{"compound": "Pt3Al", "space_group": "Pm-3m", "system": "Cd substituting for Al, 1 in 8", "method": "optB88-vdW", "N(E) within ~0.4 eV of EF [states/eV per atom]": 0.666}
{"compound": "Sn3SbBi3", "space_group": "P-1, triclinic", "system": "aluminum-on-tin substitution (Al(Sn)) (site 2 of 3), 8.33% Al doping", "method": "HSE06", "N(E) within ~0.4 eV of EF [states/eV per atom]": 0.436}
{"compound": "Hf10In3Sb3", "space_group": "P-62m, hexagonal", "system": "zinc-on-indium substitution (Zn(In)), substituted fraction x = 1/6", "method": "optB88-vdW", "N(E) within ~0.4 eV of EF [states/eV per atom]": 0.616}
{"compound": "MgRh2BiO6", "space_group": "R3, rhombohedral", "system": "neutral rhodium-on-bismuth antisite defect (Rh(Bi)), 40-atom supercell", "method": "r2SCAN", "remark": "doubtful: the average over energy may be far from the value at the Fermi level itself, and can even change the other way", "N(E) within ~0.4 eV of EF [states/eV per atom]": 0.299}
{"compound": "NbPdGe", "space_group": "P-62m, hexagonal", "system": "neutral palladium-on-germanium antisite defect (Pd(Ge)) (next to 3 Nb and 6 Pd), 27-atom supercell", "method": "r2SCAN", "N(E) within ~0.4 eV of EF [states/eV per atom]": 0.628}
{"compound": "Ti3TaCo8", "space_group": "R3m, rhombohedral", "system": "neutral cobalt vacancy (V(Co)) (site 4 of 4), 36-atom supercell", "method": "PBEsol", "N(E) within ~0.4 eV of EF [states/eV per atom]": 1.351, "net spin magnetic moment per cell [μ_B]": 0.003, "largest local spin magnetic moment μ_spin [μ_B]": 0.000}
{"compound": "Y3GaSi3", "space_group": "Imm2, orthorhombic", "system": "neutral silicon vacancy (V(Si)) (9-fold site), 35-atom supercell", "method": "PBEsol", "N(E) within ~0.4 eV of EF [states/eV per atom]": 0.542}
{"compound": "TaRuCoAl", "space_group": "F-43m, cubic", "system": "silicon-on-aluminum substitution (Si(Al)), substituted fraction x = 1/8", "method": "PBEsol", "N(E) within ~0.4 eV of EF [states/eV per atom]": 0.609, "spin polarisation in the vicinity of the Fermi level [%]": 35.91, "net spin magnetic moment per cell [μ_B]": 8.623, "largest local spin magnetic moment μ_spin [μ_B]": 0.905}